| Compound | Symmetry | Functional | Remark | Mixing enthalpy with respect to C2/m Cd2Sn3O8 and C2/m Zn2Sn3O8 [meV per atom] |
|---|---|---|---|---|
| zinc cadmium tin oxide ZnCdSn3O8 | Cm, #8 | r2SCAN+D3(BJ) | doubtful: the cell and its end members may not have kept one structure | 9.873 |